| formula | symmetry | case | functional | remark | γ_surf [J/m²] |
|---|---|---|---|---|---|
| (011) ScTi2N2 surface | #71 | - | r²SCAN+rVV10 | - | 2.55 |
| (11-20) CeRu3B2 surface | #191 | - | r2SCAN | - | 2.28 |
| (110) Mn8CoNi9Al18 surface | #12 | - | r2SCAN | - | 1.91 |
| (021) La2Pd4Ga3 surface | #64 | - | r2SCAN | - | 1.08 |
| (151) Ta8B11 surface | #63 | - | r2SCAN | - | 2.78 |
| (201) CaBe8Cd7Sn16P32 surface | #81 | - | r2SCAN | may be polar | 0.83 |
| (100) TaSn surface | #198 | - | r2SCAN | - | 1.42 |
| Ba2Ir3O9 | I23 | (301) surface | r2SCAN | - | 1.18 |